{"compound": "BaVS2O8", "space_group": "R-3", "system": "neutral O vacancy (3-fold site), 36-atom cell, from the pure elements", "method": "DFT-r2SCAN", "formation energy E_f [eV]": 3.13}
{"compound": "Ag3Au2Y3", "space_group": "P31m", "system": "neutral yttrium vacancy, vs. pure elements, 24 atoms/cell", "method": "DFT-PBEsol", "formation energy E_f [eV]": 2.94}
{"compound": "Cu2AuSiS4", "space_group": "I-42m", "system": "neutral gold vacancy, vs. pure elements, 32 atoms/cell", "method": "AM05", "remark": "doubtful: it includes the strain energy of another functional's geometry", "formation energy E_f [eV]": 0.26}
{"compound": "Pt3TeSSe4", "space_group": "P3m1", "system": "neutral sulfur vacancy, vs. pure elements, 36 atoms/cell", "method": "rVV10", "formation energy E_f [eV]": 1.42}
{"compound": "GaPtZr", "space_group": "P63/mmc", "system": "neutral antisite zirconium on the platinum sublattice, vs. pure elements, 36 atoms/cell", "method": "PET-MAD-S 1.6 (machine-learned potential)", "formation energy E_f [eV]": 2.32}
{"compound": "In7P2As2Sb3", "space_group": "P1", "system": "neutral In vacancy (site 6 of 7), 28-atom cell, from the pure elements", "method": "MS-B86bl", "remark": "doubtful: it includes the strain energy of another functional's geometry", "formation energy E_f [eV]": 2.54}
{"compound": "AgCaAsO4", "space_group": "Cmcm", "system": "neutral oxygen vacancy (site 2 of 2), vs. pure elements, 28 atoms/cell", "method": "DFT-PBEsol", "formation energy E_f [eV]": 2.80}
{"compound": "Al2Cu2Ca", "space_group": "P4/nmm", "system": "neutral nitrogen interstitial defect, vs. pure elements, 30 atoms/cell", "method": "DFT-PBEsol", "formation energy E_f [eV]": -0.45}